[harmonic transition-state theory on rev-vdW-DF2] Ru(PF3)* → Ru* + PF3* on Ru(0001) with 9.8 preadsorbed O atoms per nm², in-plane cell area 1.02 nm² (remark: this method missed its lab check on clean surfaces' barriers; the barrier may be too high, as the path starts above the reactants' lowest state; the saddle has no imaginary mode on a rigid slab): log10 k_fwd (s⁻¹) at 200 °C = -0.7, log10 k_fwd (s⁻¹) at 300 °C = 1.5, log10 k_fwd (s⁻¹) at 400 °C = 3.1
[harmonic transition-state theory on optB88-vdW//rev-vdW-DF2] BF3* → BF2* + F* on Rh(211) (remark: the same calculation in rev-vdW-DF2 missed its lab check on barriers): log10 k_fwd (s⁻¹) at 200 °C = 4.7, log10 k_fwd (s⁻¹) at 300 °C = 5.9, log10 k_fwd (s⁻¹) at 400 °C = 6.7, log10 kb (s⁻¹ per site, unit coverages) at 300 °C = 9.2, log10 γ at 300 °C, γ = reaction probability per gas-surface collision = -6.1
[harmonic transition-state theory on r2SCAN+rVV10//rev-vdW-DF2] MoO(CH3)F3* fragmentation step giving MoOF3* + CH3* on an Mo(110) slab (remark: the same calculation in rev-vdW-DF2 missed its lab check on barriers): log10 k_fwd (s⁻¹) at 200 °C = 10.7, log10 k_fwd (s⁻¹) at 300 °C = 11.1, log10 k_fwd (s⁻¹) at 400 °C = 11.5, log10 kb (s⁻¹ per site, unit coverages) at 300 °C = 4.5
[harmonic transition-state theory on RPBE//rev-vdW-DF2] CF2CO* fragmentation step giving CF2* + CO* on an Ir(211) slab: log10 k_fwd (s⁻¹) at 200 °C = 13.0, log10 k_fwd (s⁻¹) at 300 °C = 13.1, log10 k_fwd (s⁻¹) at 400 °C = 13.1, log10 kb (s⁻¹ per site, unit coverages) at 300 °C = -9.7, log10 γ at 300 °C, γ = reaction probability per gas-surface collision = 0.0
[harmonic transition-state theory on optB88-vdW//rev-vdW-DF2] the reaction CN* → C* + N* on Al-terminated θ-CuAl2(001) (remark: the same calculation in rev-vdW-DF2 missed its lab check on barriers; the surface itself rearranges): log10 k_fwd (s⁻¹) at 200 °C = -2.0, log10 k_fwd (s⁻¹) at 300 °C = 0.5, log10 k_fwd (s⁻¹) at 400 °C = 2.2, log10 kb (s⁻¹ per site, unit coverages) at 300 °C = -7.1